* CO* → C* + O* on C-precovered Mo(110) (8.9 C atoms/nm²), in-plane cell area 1.12 nm²: rev-vdW-DF2 (remark: this method missed its lab check on clean surfaces' barriers; the layer has a lower arrangement that the search missed; the surface itself rearranges; the layer rearranges into a higher form than its reference, and a lower one may exist; may include a further rebuilding of the surface) TS energy shift, covered minus clean surface, gas-referenced -0.46 eV
* t-zirconium(IV) oxide, Coᵢ: r2SCAN (remark: a lower state may be missing) number of unpaired electrons (q = 0) 1, number of unpaired electrons (q = -1) 0.0, local magnetic moment on the Co atom in charge state +7, within its PAW sphere 1.36 μB, local magnetic moment on the Co atom in charge state +6, within its PAW sphere 0.85 μB, local magnetic moment on the Co atom in charge state +2, within its PAW sphere 2.50 μB, local magnetic moment on the Co atom in charge state +1, within its PAW sphere 1.87 μB
* Cu on Pt's site in free-standing monolayer 1T-PtSe2: rev-vdW-DF2 (remark: a lower bound, as the guest's own compounds aren't counted; not checked against measurements) neutral dopant formation energy in Pt-rich conditions with fcc Cu as the dopant reference 1.77 eV, neutral dopant formation energy in Se-rich conditions with fcc Cu as the dopant reference 0.90 eV
* atomic Ru adsorbed on Ru(10-11): rev-vdW-DF2 (remark: this method missed its lab check) formation energy relative to the Ru bulk phase 0.82 eV
* α-cristobalite SiO₂(101) with 4.9 Q3 silanols (single Si-OH) per nm², reaction O-AlMe2* + H2O + H2O → O-AlMe(OH)* + CH4 + H2O (co-reactant's ligand exchange; following O-H* + AlMe3 → O-AlMe2* + CH4; the grafted Al is bonded to one O and one OH of the surface), A = 1.63 nm² per surface cell: ωB97M-V//r2SCAN+rVV10 (remark: r2SCAN+rVV10 missed its lab check on barriers; other bonds change too) activation barrier from the adsorbed state 0.71 eV
* Si–Co pair (neutral atoms, isolated), lowest electronic state identified: scalar-relativistic r2SCAN highest occupied orbital eigenvalue ε_H at 1.1 Å -3.67 eV, highest occupied orbital eigenvalue ε_H at 1.2 Å -3.94 eV, highest occupied orbital eigenvalue ε_H at 1.3 Å -3.93 eV, highest occupied orbital eigenvalue ε_H at 1.4 Å -3.64 eV, highest occupied orbital eigenvalue ε_H at 1.5 Å -4.48 eV, highest occupied orbital eigenvalue ε_H at 1.6 Å -4.58 eV
* amorphous Al2O3 on amorphous InGaZn4O7, C on O's site with added H (charge +4; spin moment 1 μB; 1.6 Å into the amorphous InGaZn4O7 from the interface; nearest its centre are C at 1.5 Å, H at 1.5 Å and Zn at 1.7 Å) in a stack: PBEsol on HSE06 geometries (remark: atoms' shifts narrowly missed their lab check; one small model of the interface; includes a wider rearrangement of the stack; a lower structure may be missing) defect-induced O 1s core-level binding-energy shift without final-state effects, for an individual atom 2.8 Å from the defect centre 0.64 eV, defect-induced Zn 2p core-level binding-energy shift without final-state effects, for an individual atom 2.8 Å from the defect centre 1.47 eV, defect-induced Al 2p core-level binding-energy shift without final-state effects, for an individual atom 2.9 Å from the defect centre 0.70 eV, defect-induced O 1s core-level binding-energy shift without final-state effects, for an individual atom 3.0 Å from the defect centre 0.93 eV, defect-induced Zn 2p core-level binding-energy shift without final-state effects, for an individual atom 3.0 Å from the defect centre 1.24 eV, defect-induced Ga 2p core-level binding-energy shift without final-state effects, for an individual atom 3.1 Å from the defect centre 0.81 eV
* single substitutional Ru impurity in the surface plane of Ir(100): BEEF-vdW on rescaled rev-vdW-DF2 geometries (remark: the same calculation in rev-vdW-DF2 missed its lab check on pure metals; the real surface reconstructs, unlike this one) substitution energy of Ru for Ir relative to bulk Ru and bulk Ir 0.11 eV, segregation energy relative to the equivalent site 3.8 Å below the surface (negative if this site is favored) 0.22 eV